Simulation summary

| formula | space group | case | theory | remark | result |
|---|---|---|---|---|---|
| Nb₄VIr₅ | P4/mmm | - | DFT (PBEsol) | - | atomic volume 15 A^3/atom |
| La₂Ag₃CuSn₄ | P4̄m2 | neutral silver on the tin site (site 2 of 3), 30-atom cell, from the pure elements | r2SCAN+SOC | doubtful: it includes the strain energy of another functional's geometry | formation energy 0.3 eV |
| (112̄0) Co₃Zn surface | P6̄m2 | 7.5 Å film | HSE12s | doubtful: it includes the strain energy of another functional's geometry | E_surf 0.9 J/m2 |
| (110) AuInSn surface | F4̄3m | 9.3 Å film | HSEsol+SOC | - | theoretical bandgap 0.0 eV |
| (101̄0) MgCd₃Zn₂S₆ surface | P31m | 17.9 Å film | hybrid DFT (HSE06) | - | electron affinity (EA) 3.8 eV |
| CaIrPtSi₂ | P4/nmm | neutral silicon interstitial, 30-atom cell, from the pure elements | DFT (r2SCAN) | doubtful | formation energy 3.0 eV |
| (311) L12 Ni₃Ge surface | Pm3̄m | 4.3 Å film | DFT (PBEsol) | - | theoretical bandgap 0.0 eV |
| D019 MoCo3 | P63/mmc | V substituting for Mo, 1 in 6 | DFT (PBEsol) | - | substitution energy E_sub -0.5 eV |